Calculated properties

compound & case & functional & remark & core-level Hf 4f7/2 binding-energy shift (relative to the substrate's own line) [eV] \\
\hline
hydroxylated m-HfO2(-111) slab with 2.3 singly coordinated and 2.3 bridge-bonded OH groups per nm² of surface & surface Hf atom (bonded to 6 O, and to Br of the adsorbate; 1.8 Å below the adsorbate-free surface's top heavy atom; one of 3 alike) beside reacted HfBr4 (split into Br3Hf (on Hf and O) and Br (on Hf)), coverage 0.76 per nm² & PBEsol ΔSCF on r2SCAN+rVV10 geometries & its lab check passed, but had no case like this; other products may be lower; less sure for a transition metal in a compound & 0.12 \\